Simulation summary

amorphous InGaZnO4 of low density (5.53 g/cm³), Zn atom (with a share of the trapped electrons; neighbours O at 1.95 Å; H at 1.67 Å; nearest metal In at 2.56 Å; 1.22 Å from the defect) at an O vacancy holding one H (charge -1; as H on metal; the missing O was bonded to 1 In and 2 Zn; nearest metals Zn at 1.2 Å, In at 1.9 Å, Zn at 2.1 Å, Ga at 3.1 Å and Zn at 3.7 Å) by r²SCAN (remark: not checked against measurements; a learned potential made the glass; metals trap two of the electrons, and in HSE06 such forms are almost never as stable as charge +1; includes a lasting rearrangement of the glass; without the cell's charged background, about 0.2 eV higher per unit of positive charge; with the core hole its sign may differ) => initial-state Zn 1s binding-energy shift (relative to its element's mean in the defect-free film) 1.41 eV, initial-state Zn 1s binding-energy shift (relative to the same atom without the defect) 1.17 eV